DFT results

With GGA-PBEsol, we obtain for ordered Zr0.5Ti0.5Zn5 [C2/m] a volume of 14.8 Å³ per atom.
Calculations on MoPAs [Cmc21] (-0.75% biaxial strain in the (001) plane) with MACE-MPA-0 (machine-learned potential) yield a volume of 15.4 Å³ per atom.
With LDA (VWN), we obtain for PdBaO3 [Pm-3m] (remark: doubtful: it includes the strain energy of another functional's geometry) an energy relative to the P63mc structure of 122.7 meV/atom.
Calculations on ordered Ga0.75Al0.25Sb0.25As0.75 [Pm] with r²SCAN yield a lattice constant a of 6.724 Å, a lattice constant b of 4.083 Å, a lattice constant c of 7.062 Å, a density of 4.991 g/cm³, a mean distance to the nearest neighbour of 2.477 Å and a β of the conventional cell of 90.01 °.
With GGA-PBEsol, we obtain for Cd3ZnTe3S [Pmm2] (+1% uniaxial strain along [001]) a volume of 29.9 Å³ per atom.
Calculations on ordered CdSe0.5Te0.5 [I-42d] with GGA-PBEsol yield a volume of 31.0 Å³ per atom.
Calculations on ZnCa2Te3 [P6322] with HSE06 yield a highest zone-centre vibration of the computed cell of 246.5 cm⁻¹.
Calculations on Cd3BeSTe3 [R3m] with r²SCAN yield a mean electron mass of 0.15 electron masses.